DFT results

Compound & System & Functional & Remark & Result \\
\hline
non-crystalline In–Ga–Zn oxide with [In]:[Ga]:[Zn] = 1:3:6 & O atom (bonded to 2 Ga and 1 Zn; 2.92 Å from the defect) at interstitial H (charge -1; as H on metal; nearest metals Ga at 1.6 Å, In at 2.4 Å, Zn at 2.9 Å, Ga at 2.9 Å and Ga at 3.0 Å) & r2SCAN meta-GGA & such values missed their lab check; a learned potential made the glass; usually not the lowest form at this charge & electric quadrupole coupling constant C_Q of the O-17 nucleus 5.28 MHz; quadrupolar asymmetry 0.29 \\
layered hexagonal AlN co-doped with 8.33 cat% Zn and 8.33 cat% Ti, held flat & stress-free, one quasi-random Al40Zn4Ti4N48 cell & DFT (PBEsol) & not checked against measurements & energy referenced to the wurtzite polymorph 142.5 meV per formula unit \\
amorphous Si$_3$N$_4$ film surface with NH$_2$ and NH site densities of 4.3 and 4.3 nm⁻², respectively & reaction N-[C3H7Cl2Si]* + HfCl4 → N-HfCl3* + [C3H7Cl2Si]Cl at a full inhibitor layer of trichloro(propyl)silane (bound by Si(nPr)Cl3 + H* → SiC3H7Cl2* + HCl; 2.6 per nm²), less one molecule per cell,, 1.16 nm² cell & HSE06-D3(BJ)//r2SCAN+rVV10 & not checked against measurements; an unconfirmed saddle; its edge-sharing tetrahedra may be unusually reactive; one patch of a glass that a learned potential made; the slab has a lower form & apparent activation energy relative to the separated reactants 0.66 eV; ΔE‡ (from the adsorbed state) 1.32 eV \\
amorphous Al$_2$O$_3$ surface with OH at an areal density of 7.2 nm⁻² & C atom (in C3H9Si; bonded to 3 H and Si; one of 3 alike) of reacted SiMe3Cl (split into C3H9Si (on O) and Cl (with no bond to the surface)), coverage 0.90 per nm² & r2SCAN ΔSCF on r2SCAN+rVV10 geometries & its lab check passed, but had no case like this; one small patch, and a learned potential made the glass; the surface is metastable, as it has a lower form; other products may be lower & C 1s XPS binding energy referred to the vacuum level of the surface before adsorption and calibrated to a single measured peak 289.16 eV \\